reaction cod* + O* → cyclo[CH2CH2CHCHCH2CHCHCH]* + OH* on Rh(111), cod: 1,5-cyclooctadiene
functional: rev-vdW-DF2
remark: this method missed its lab check
activation barrier from the separately adsorbed reactants: 1.02 eV

Ti5Ge3 in P63/mcm, r2SCAN structure
functional: HSE06
ballistic conductance per area (across the (0001) plane): 0.343 ×10¹⁵ S/m²
ballistic conductance per area (across the (10-10) plane): 0.250 ×10¹⁵ S/m²
ballistic conductance per area (across the (11-20) plane): 0.251 ×10¹⁵ S/m²
ballistic conductance per area (across the (10-11) plane): 0.326 ×10¹⁵ S/m²

CO on W(110) precovered with 0.5 ML O in threefold hollow sites, (2×1) cell, coverage 0.88 per nm², intact
functional: r2SCAN+rVV10
shortest bond from adsorbate C to surface W: 2.01 Å
largest change in C-O bond length on adsorption: 0.032 Å

polar orthorhombic Hf₀.₅Zr₀.₅O₂ (space group 29) with a cation-site C fraction of 3.12%, stress-free, one quasi-random Zr16Hf15CO64 cell
functional: LDA
remark: not checked against measurements
lattice constant a: 5.196 Å
lattice constant b: 5.002 Å
lattice constant c: 5.018 Å

pristine molybdenum (110) substrate, Si atom (bonded to C and 3 Cl) of intact adsorbed Si(nPr)Cl3, coverage 0.89 per nm²
functional: r2SCAN ΔSCF on r2SCAN+rVV10 geometries
remark: its lab check passed, but had no case like this; at best metastable, as a reacted form is lower
core-level Si 2p3/2 binding energy (from the Fermi level, calibrated to one measured line): 102.92 eV

a-InGaZnO₄ obtained at a quenching rate of 270 K ps⁻¹, O atom (bonded to 1 In and 2 Ga; 2.45 Å from the defect) at interstitial H (charge -1; as H on metal; nearest metals Ga at 1.7 Å, In at 2.0 Å, In at 2.7 Å, Ga at 3.1 Å and Ga at 3.1 Å)
functional: r2SCAN
remark: such values missed their lab check; a learned potential made the glass; usually not the lowest form at this charge
quadrupole coupling C_Q of ¹⁷O: 4.26 MHz
field-gradient asymmetry η: 0.77

a-Si₃N₄ with an areal density of 4.3 per nm² for NH₂ and 4.3 per nm² for NH, (benzene)(1,3-cyclohexadiene)ruthenium adsorbed on a full inhibitor layer of acetylacetone (enol) (bound by Hacac + NH2* → C5H7O2* + NH3; 3.4 per nm²), 1.16 nm² cell
functional: transition-state theory on optB88-vdW//r2SCAN+rVV10
remark: not checked against measurements; one patch of a glass that a learned potential made; the slab has a lower form; with estimated vibrations
log10 of the rate constant of molecular desorption in s⁻¹ (150 °C): 10.2
log10 of the rate constant of molecular desorption in s⁻¹ (250 °C): 11.7
log10 of the rate constant of molecular desorption in s⁻¹ (350 °C): 12.7

dinickel silicide in Pnma, No. 62, H substituting for Ni in an off-center position, the 4c Ni site whose nearest neighbor is Si at 2.32 Å
functional: r2SCAN
remark: not checked against measurements
formation energy relative to that of H's most stable site (extreme Ni-rich limit, where a native defect costs no energy): 1.51 eV
formation energy relative to that of H's most stable site (extreme Si-rich limit, where a native defect costs no energy): 0.00 eV
formation energy relative to that of H's most stable site (chemical potentials midway between their two extremes): 0.23 eV

bare, unpassivated (0001) surface of the α polymorph of Al₂O₃, Zr atom (bonded to 4 Cl, and to 3 O of the surface) of intact adsorbed ZrCl4, coverage 0.73 per nm²
functional: HSE06 ΔSCF on r2SCAN+rVV10 geometries
remark: not checked against measurements; less sure, as electrons probably drifted into a level that the hole pulls down; less sure for a transition metal in a compound
core-level Zr 3d5/2 binding-energy shift (relative to Zr bonded to 4 Cl in gaseous ZrCl4): -1.32 eV

2H-aluminum nitride, vacancy–Ga defect pair (V(N)–Ga(Al)), charge +1, atom: N with 3 Al at 1.88 to 1.90 Å and 1 Ga at 1.96 Å, 2.0 Å from the defect
functional: r2SCAN
remark: the vacancy's electrons may be shared out unevenly
Bader charge of N (ground state): -2.19 e
change in the Bader charge of N (from the perfect crystal): 0.22 e

O-deficient site (V_O) with added H close to the a-HfO₂/a-InGaZnO₄ interface, 1.9 Å into the amorphous HfO2 from interface 1
functional: HSE06
remark: one site in one model; one charge is only metastable; the passivant doesn't stay bonded at the defect; includes a wider rearrangement of the stack; this method missed its lab check
transition level above valence band of amorphous InGaZnO4 (+3/+1): 4.00 eV

a-HfO₂ (6.7 OH/nm²), reaction O-H* + Ru(EtCp)(NC4H4) → O-Ru(EtCp)* + pyrrole (Ru(EtCp)(NC4H4) = (ethylcyclopentadienyl)(pyrrolyl)ruthenium), 1.19 nm² cell
functional: HSE06-D3(BJ)//r2SCAN+rVV10
remark: r2SCAN+rVV10 missed its lab check on barriers; one patch of a glass that a learned potential made
activation barrier (from the adsorbed state): 1.93 eV
transition-state energy (relative to the separated reactants): -0.19 eV

a-SiCN:H (39 at.% H, Si₃₆N₂₂C₂₈H₅₄), reaction Si-C + H2S → Si-SH + H-C of one molecule with one Si-C bond, at one 1.89 Å bond picked for a low transition state and for a low product, with the attacked Si bonded to 1 H, 1 N and 2 C, and the leaving C to 1 H and 3 Si at angles of 90°, 110° and 146° to the bond
functional: PBE0-D3(BJ) on r2SCAN+rVV10 geometries
remark: the same calculation in r2SCAN+rVV10 missed its lab check on reaction energies; the glass is a bond-switching model
reaction energy (from the free gas and the empty glass, negative if favourable): -1.75 eV

H₃PO₄ attack on a Si(OSiH₃)₃-OSiH₃ cluster representing SiO₂ with Si–O bond rupture in aqueous medium, 3 further explicit waters, etchant at 1 mol/L, associative path
functional: ωB97M-V/C-PCM//B3LYP-D4
remark: this method missed its lab check
Gibbs energy barrier at 25 °C (largest rise from the reactants or any minimum reached first): 76.2 kJ/mol
log10 of the Eyring rate per bond in s⁻¹ (25 °C, 1 mol/L of etchant): -0.6

SiH2I adsorbed on Si-terminated tetragonal MoSi2(112) precovered with 16.9 Si per nm², 1.24 nm² cell
functional: rev-vdW-DF2
remark: this method missed its lab check on clean surfaces; the surface itself rearranges; the layer rearranges into a lower form than its reference; the layer has a lower arrangement that the search missed
formation energy (against SiH4(g), HI(g) and H2(g)): -1.81 eV
change in adsorption energy from the clean surface (positive if weaker): -0.09 eV

a-In–Ga–Zn–O with cation ratio In:Ga:Zn = 1:1:4, O atom (bonded to 1 In, 1 Ga and 1 Zn; 3.83 Å from the defect) at interstitial H (charge -1; as a hydroxyl; nearest metals Zn at 2.5 Å, Zn at 2.6 Å, In at 2.7 Å, In at 2.8 Å and Zn at 2.9 Å)
functional: r2SCAN
remark: such values missed their lab check; a learned potential made the glass; it may ionize in a larger cell; metals trap two of the electrons, and in HSE06 such forms are almost never as stable as charge +1
quadrupole coupling C_Q of ¹⁷O: -3.02 MHz
field-gradient asymmetry η: 0.53

Si(100)-(2×1), with one Br on each dimer atom, etch step (*Si)2(*SiBr)SiBr + HBr(g) → (*Si)(*SiBr)SiBr2 + *SiH (HBr breaking the Si-Si back bond), 1.18 nm² cell
functional: r2SCAN+rVV10
zero-point correction to the adsorption energy before reaction: 0.02 eV

one fluorine atom introduced into the amorphous WSi₂ structure, mean over cells, without zero-point energy
functional: PBEsol on rescaled r2SCAN geometries
remark: not checked against measurements; a cell of the glass isn't fully settled; a most stable site has a host atom moved to another place, and a lower one may have been missed; an unconverged hop may be higher; for H in metallic glasses such barriers are mostly above the measured ones; a learned potential made the glass
activation energy of diffusion: 2.18 eV

polar orthorhombic (Pca21) HfO2 with Sc on 12.5% of the cation sites and Nb on 12.5% of the cation sites, stress-free, one quasi-random Hf24Sc4Nb4O64 cell, uniform polarization reversal with oxygen crossing the cation planes, through Pbcm
functional: r2SCAN+rVV10
volume per cation site (at the transition state): 32.05 Å³
theoretical band gap (at the transition state): 3.49 eV

Be-doped polar orthorhombic ZrO₂ (Pca2₁) with Be on 3.12% of cation sites and charge-compensating vacancies on 1.56% of O sites, (111) film at -2% biaxial strain, one quasi-random Zr31BeO63 cell, single domain, axis 1 the long one and 3 along the polarization as counted from fluorite
functional: r2SCAN
remark: not checked against measurements
piezoelectric constant e33: -2.18 C/m²
piezoelectric constant e31: -1.37 C/m²
piezoelectric constant e32: -1.92 C/m²
piezoelectric constant e15: -0.13 C/m²
piezoelectric constant e24: 0.68 C/m²

the aqueous cleavage of the Si-O bond of Si(OSiH3)(OH)2-OSiH3 (a cluster model of SiO2) by HF, 2 further explicit waters, etchant at 1 mol/L, associative path
functional: r2SCAN-D4/SMD//B3LYP-D4
remark: this method missed its lab check
Gibbs energy of the reactant complex relative to the separated reactants (25 °C): 16.5 kJ/mol
Gibbs energy of the first transition state relative to the separated reactants (Si-F forms and 2 H transfers, 25 °C): 55.2 kJ/mol
Gibbs energy of the first intermediate relative to the separated reactants (adduct, 25 °C): 38.2 kJ/mol
Gibbs energy of the second intermediate relative to the separated reactants (adduct, 25 °C): 37.2 kJ/mol
Gibbs energy of the third transition state relative to the separated reactants (Si-O breaks, 25 °C): 41.4 kJ/mol
Gibbs energy of the product complex relative to the separated reactants (25 °C): 9.0 kJ/mol

Pd2Si in P-62m, free-standing 0.56 nm thick (10-10) film, 7 atomic layers, both faces Pd-terminated and cut 0.34 Å above the next Si layer
functional: PBEsol + non-self-consistent spin-orbit coupling on rescaled r2SCAN geometries
density of states at the Fermi level: 0.285 states/(eV atom)

the gas-phase dissociation Ru(CO)4(PH3) → Ru(CO)3(PH3) + CO
functional: PBE0-D3(BJ)//ωB97X-D3(BJ)
remark: not checked against measurements
bond dissociation energy at 0 K: 1.49 eV

amorphous In-Ga oxide (In:Ga = 2:1), O atom (bonded to 3 In and 1 Ga; 3.87 Å from the defect) at an O vacancy (charge 0; the missing O was bonded to 4 In; nearest metals In at 1.9 Å, In at 2.1 Å, In at 2.2 Å, In at 2.6 Å and In at 3.6 Å)
functional: r2SCAN
remark: such values missed their lab check; a learned potential made the glass; it may ionize in a larger cell
quadrupole coupling C_Q of ¹⁷O: -1.95 MHz
field-gradient asymmetry η: 0.71

bare Pt(111), RuO4 adsorbed, 1.07 nm² cell, gas at 10 Pa
functional: transition-state theory on rev-vdW-DF2//r2SCAN+rVV10
remark: this method missed its lab check on desorption; a structure isn't fully relaxed; its electronic state is in doubt
log10 of the equilibrium fractional coverage by the intact molecule, ignoring reactions (250 °C): 0.0

gaseous [LuI3]2
functional: PBE0-D3(BJ)
shortest Lu-I distance (centre to ligand): 2.744 Å
longest Lu-I distance (centre to ligand): 2.938 Å
intrinsic atomic orbital charge on the central Lu: 0.74 e
Bader charge on the central Lu: 1.91 e
distance between the two central atoms: 4.033 Å

β-Ga2O3 in C2/m, As on O's site, threefold (two tetrahedral Ga neighbors) O site, charge -1, As relaxed off the site, no free-carrier scattering, 1e20 defects/cm³
functional: PBEsol (partly with r2SCAN force constants) + T-matrix and Boltzmann transport
remark: the same calculation in r2SCAN missed its lab check on dopants that give free carriers
mean phonon-defect scattering rate from the mass change alone (1.5 THz): 0.37 ns⁻¹
mean phonon-defect scattering rate from the mass change alone (2 THz): 1.7 ns⁻¹
mean phonon-defect scattering rate from the mass change alone (3 THz): 27 ns⁻¹
mean phonon-defect scattering rate from the mass change alone (4 THz): 15 ns⁻¹
mean phonon-defect scattering rate from the mass change alone (6 THz): 24 ns⁻¹

Sc-doped polar orthorhombic Hf₀.₅Zr₀.₅O₂ (Pca2₁) with Sc on 12.5% of cation sites and charge-compensating vacancies on 3.12% of O sites, (111) film at 0% biaxial strain, one quasi-random Hf14Zr14Sc4O62 cell, single domain, axis 1 the long one and 3 along the polarization as counted from fluorite
functional: LDA
remark: not checked against measurements; the polar phase is strongly distorted
elastic constant C44: 67 GPa
elastic constant C55: 57 GPa
elastic constant C66: 92 GPa

germanium-I, F–N defect pair (Fᵢ–N(Ge)), in its lowest form at each charge
functional: r2SCAN
lowest principal value of the elastic dipole (positive if it expands the crystal) (charge 0): -11.2 eV
middle principal value of the elastic dipole (positive if it expands the crystal) (charge 0): -10.7 eV
highest principal value of the elastic dipole (positive if it expands the crystal) (charge 0): 13.2 eV

disordered RuO2 layer on Ru(0001), with 3.8 OH per nm² (a model of ruthenium's native oxide) versus amorphous SiO2 with 4.1 OH per nm², initial uptake of MoCl5 after the inhibitor bis(dimethylamino)dimethylsilane (100 Pa; a layer with a one-molecule gap in each cell wherever it stays), precursor at 10 Pa
functional: transition-state theory on r2SCAN+rVV10 (no better than guessing on published processes)
remark: this method missed its lab check on sticking probabilities; first steps on ideal surfaces, not a film's selectivity; one patch of a glass that a learned potential made; the slab has a lower form; this approach missed its lab check on selectivity; uptake on oxidised Ru is rough
log10 of the uptake rate on oxidised Ru over that on SiO2 (250 °C): 4.9

transition state of the gas-phase reaction MoOF4 + cyclo[NHSiH2NHSiH2] → MoO(cyclo[NSiH2NHSiH2])F3 + HF, singlet path; second reactant: a molecular model of a silazane ring of two Si; surface modeled: silicon nitride
functional: ωB97X-V
Mo-F distance (breaking bond): 2.26 Å
Mo-F Mayer bond order (breaking bond): 0.41
H-N distance (breaking bond): 1.30 Å
H-N Mayer bond order (breaking bond): 0.38
Mo-N distance (forming bond): 2.07 Å
Mo-N Mayer bond order (forming bond): 0.76

thermal ALD of Ru on Ru(0001) from Ru(Me-amd)2(CO)2, then N2O, doses: 10 Pa for 2 s then 100 Pa for 10 s, with 5 s purges, Me-amd: N,N'-dimethylacetamidinate
functional: a mean-field microkinetic model on optB88-vdW//rev-vdW-DF2 (worse than guessing on published processes)
remark: this model missed its lab check; the model has no sink for the precursor's carbon, so any that stays limits growth; no sign that the precursor is stable
highest temperature of the ALD window (scanned from 50 to 400 °C): 400 °C